Formula & Symmetry & Method & Result \\
\hline
ordered Hf0.5Zr0.5O2 & I41/a, No. 88 & r2SCAN & volume 11.1 Å³ per atom \\
Li2BaGeO4 & I-42m, No. 121 & PBEsol & C33 115.3 GPa; C44 30.22 GPa; ν_VRH 0.314; polycrystalline longitudinal sound velocity 5.289 km s⁻¹; polycrystalline transverse sound velocity 2.755 km s⁻¹; Debye temperature from elastic constants 392.2 K \\